Task: estimate the rev-vdW-DF2 result for *CH2NCH2 → *CH2NCH + *H on the Al/Co-terminated CoAl(110) facet (remark: not checked against measurements).
Answer: ΔE_rxn (species adsorbed separately) -0.22 eV

Task: estimate the r²SCAN+rVV10//rev-vdW-DF2 result for *CH4 → *CH3 + *H on the Co/Si-terminated CoSi(100) facet (remark: not checked against measurements; the slab's lower magnetic state isn't used).
Answer: ΔE_rxn (species adsorbed separately) 0.09 eV

Q: What does optB88-vdW//rev-vdW-DF2 give for SiBrI2* dissociation into SiBrI* and I* on the Si-terminated C49-TiSi2(021) surface (a < c < b) (remark: not checked against measurements; the surface itself rearranges; an adsorbate has partly split)?
A: The ΔE_rxn (species adsorbed separately) is -0.55 eV.

Task: estimate the optB88-vdW//r²SCAN+rVV10 result for the reaction [C5H7O2]* + HfCl4 → Cl* + [C5H7O2]HfCl3* at a full inhibitor layer of acetylacetone (enol) (bound by Hacac + OH* → C5H7O2* + H2O; 3.3 per nm²) on amorphous HfO2 with 6.7 OH/nm² (1.19 nm² supercell) (remark: not checked against measurements; in the adsorbed product the ligand only bridges to the surface; one patch of a glass that a learned potential made).
Answer: energy of the adsorbed products relative to the separated reactants -1.85 eV

Task: estimate the rev-vdW-DF2 result for the reaction Rh(MeCp)(chd)* → Rh(chd)* + (MeCp)* on Rh(111) (chd: 1,3-cyclohexadiene) (remark: this method puts whole depositions too far uphill).
Answer: ΔE_rxn (species adsorbed separately) -2.11 eV

Task: estimate the RPBE//rev-vdW-DF2 result for the reaction Si2H6* → SiH3SiH2* + H* on Ru(0001) precovered with 5.9 O per nm² (1.02 nm² cell) (remark: not checked against measurements; an adsorbate has partly split; it may split as it lands).
Answer: ΔE_rxn (species adsorbed separately) 0.01 eV

Q: What does RPBE//rev-vdW-DF2 give for SiHCl* dissociation to SiH* + Cl* over the Ru/Si-terminated CsCl-type RuSi(110) slab (remark: not checked against measurements)?
A: The ΔE_rxn (species adsorbed separately) is 0.76 eV.

Q: What does r²SCAN+rVV10 give for the reaction N-H* + MoCp2H2 → N-MoH2(C5H5)* + CpH (MoCp2H2 = bis(cyclopentadienyl)dihydridomolybdenum) on amorphous Si3N4 with 4.3 NH2 and 4.3 NH per 100 Å² of surface (1.16 nm² supercell) (remark: not checked against measurements; its edge-sharing tetrahedra may be unusually reactive; one patch of a glass that a learned potential made; the slab has a lower form)?
A: The energy of the adsorbed products relative to the separated reactants is 0.56 eV, the ΔEr for non-interacting reactants going to non-interacting products is 1.80 eV, the ΔE_rxn (separated reactants → separated products, surface annealed) is 1.36 eV and the desorption energy E_des of the gas-phase product is 1.24 eV.